Simulation summary

formula; symmetry; system; functional; remark; result
Mo4S3SeTe4; P3m1; -; LDA; doubtful: it includes the strain energy of another functional's geometry; formation energy -0.58 eV per atom
CClF3; Cmc21; under 3 GPa; r2SCAN+D3(BJ); -; cell volume per atom 13.1 Å³/atom
Pb2AlNbO6; Fm-3m; +2.4% strain along [110], no Poisson relaxation; optB88-vdW; -; orientationally averaged effective hole mass (harmonic average) 0.435 m_0
CaNi3Si2; P6/mmm; (10-10)-plane biaxial strain: +2%; r²SCAN; -; cell volume per atom 14.1 Å³/atom
Mg3AsCl3; Pm; -; DD-RSH-CAM; -; calculated bandgap 3.53 eV
La2PdHgSb2O2; P-4m2; -; LDA; -; electronic density of states near the Fermi level (within about 0.2 eV) 0.327 states/eV per atom
stannite Cu2CdSiTe4; I-42m; -; PBEsol; -; calculated direct gap E_g,dir 0.385 eV
TaCr2Ga; P4/mmm; -; r²SCAN; -; total magnetic moment per atom 0.96 Bohr magnetons per atom
Ba2TiSnO6; P4/mmm; -; PET-MAD-S 1.6+D3(BJ) (machine-learned potential); -; cell volume per atom 13.3 Å³/atom
Cs2CeI6; P-3m1; -; r²SCAN; -; "second-order elastic constant C33 16.49 GPa; second-order elastic constant C44 1.32 GPa; ν_H 0.341; longitudinal sound speed in the polycrystalline material 1.784 km s⁻¹; transverse sound velocity v_t of the polycrystalline aggregate 0.877 km s⁻¹; Debye temperature derived from elastic moduli 80.69 K"
ScLuAl2O6; P-3m1; -; SevenNet-l3i5+D3(BJ) (machine-learned potential); -; bulk modulus 195 GPa
CaAg2GeS3Se; P21; -; B1WC; -; calculated bandgap 2.30 eV